Computed values

isolated neutral P–Tl atom pair, collision treated classically, repulsive wall only, lowest state found, as a function of relative translational energy
functional: scalar-relativistic PBE0
remark: not checked against measurements
momentum-transfer cross section (at 100 eV): 4.22 Å²
momentum-transfer cross section (at 300 eV): 2.63 Å²
momentum-transfer cross section (at 1000 eV): 1.42 Å²
momentum-transfer cross section (at 3000 eV): 0.716 Å²